Computed values

crystal, case, method, Cl-C distance at the transition state (a bond that the reaction breaks) [Å], lower bound on the transition state's imaginary frequency [cm-1]
"bare silicon (111) surface, 2×2 adatom–rest-atom reconstruction", "etch step CH3Cl(g) → CH3 (on 1 Si) + Cl (on 1 Si) (CH3Cl breaking its C-Cl bond), 1.54 nm² cell", r2SCAN+rVV10, 2.10, 398